Within r2SCAN+rVV10, a substrate-free Hf0.5Zr0.5O2 film with a thickness of 8 cation layers, cut parallel to the (011) plane of the polar Pca21 crystal (spontaneous polarization along c, Hf and Zr on alternating atomic planes, substitutional NH on O sites at 1 per 37 Å² of each surface) (remark: not checked against measurements; it may have no barrier to the lower form; only metastable) is found to have a Δd_1,2/d_bulk (cation layers counted from the positive-polarization face) of -21.9 %, a Δd_2,3/d_bulk (cation layers counted from the positive-polarization face) of 11.9 %, a Δd_3,4/d_bulk (cation layers counted from the positive-polarization face) of -2.8 %, a Δd_4,5/d_bulk (cation layers counted from the positive-polarization face) of 12.5 %, a Δd_5,6/d_bulk (cation layers counted from the positive-polarization face) of -12.8 % and a Δd_6,7/d_bulk (cation layers counted from the positive-polarization face) of 8.1 %.
a vacuum-separated ZrO2 (011) slab containing 7 cation planes and constructed from the nonpolar orthorhombic structure (space group Pbcn) (hkl relative to a 5.0 Å × 5.6 Å × 5.2 Å cell, unpassivated) was studied in r2SCAN+rVV10 (remark: this method missed its lab check; the Pbcn crystal isn't quite a minimum; it may have no barrier to the lower form; only metastable), where its relative change in interlayer spacing from the bulk value for cation layers 1 and 2 (layer 1 at the surface, mean of the two faces) equals -2.5 %, its relative change in interlayer spacing from the bulk value for cation layers 2 and 3 (layer 1 at the surface, mean of the two faces) equals -14.8 % and its relative change in interlayer spacing from the bulk value for cation layers 3 and 4 (layer 1 at the surface, mean of the two faces) equals 0.4 %.